{"formula": "Au2CuGa", "sg": "Fm-3m", "xc": "GGA-PBEsol", "volume [Å³/atom]": 15}
{"formula": "Cs2F4O2Te", "sg": "I4/mmm", "xc": "HSE", "remark": "doubtful: two programs disagree under PBEsol", "volume [Å³/atom]": 22}